Simulation summary

r²SCAN+rVV10 run on C12H16S2 (space group Pc) finished: volume = 9.3 Å3/atom
DFT-r2SCAN run on MgRh2SnO6 (space group R3) finished: me* = 1.60 mₑ
r²SCAN+U shifted to the HSE06 gap run on Sr5Cr3O12F (space group P2_1) finished: n (E ∥ b, λ = 589 nm) = 1.96, refractive index at 589 nm for light polarized nearly perpendicular to the ab plane = 1.97, refractive index at 589 nm in a direction 7° from the a axis = 1.98
DFT-r2SCAN run on La11Ni4Al9 (space group Cmmm) finished: occupation n_5d per La atom = 2.3, centroid of the occupied La 5d PDOS (EF = 0) = -1.94 eV, occupation n_4f per La atom = 0.2, centroid of the occupied La 4f PDOS (EF = 0) = -1.18 eV, occupation n_3d per Ni atom = 8.8, centroid of the occupied Ni 3d PDOS (EF = 0) = -1.92 eV
r²SCAN+rVV10 run on Ni2SbSe2 (space group P6_3/mmc) finished: volume = 18.1 Å3/atom
DFT-r2SCAN run on BaNiGa (space group P2_1/c) finished: occupation n_5p per Ba atom = 5.9, centroid of the occupied Ba 5p PDOS (EF = 0) = -13.86 eV, occupation n_3d per Ni atom = 9.0, centroid of the occupied Ni 3d PDOS (EF = 0) = -1.71 eV, occupation n_4s per Ga atom = 1.5, centroid of the occupied Ga 4s PDOS (EF = 0) = -6.21 eV
DFT-r2SCAN run on RaIn2O4 (space group P2_1/m) finished: occupation n_5s per In atom = 0.6, centroid of the occupied In 5s PDOS (E_VBM = 0) = -4.28 eV, occupation n_5p per In atom = 0.7, centroid of the occupied In 5p PDOS (E_VBM = 0) = -2.54 eV, occupation n_2p per O atom = 5.1, centroid of the occupied O 2p PDOS (E_VBM = 0) = -1.50 eV
r²SCAN+rVV10 run on Ba3ThSe7 (space group Imm2) finished: mean atoms-in-molecules (AIM) basin volume for Ba = 27.3 Å3, mean atoms-in-molecules (AIM) basin volume for Th = 21.1 Å3, mean atoms-in-molecules (AIM) basin volume for Se = 34.6 Å3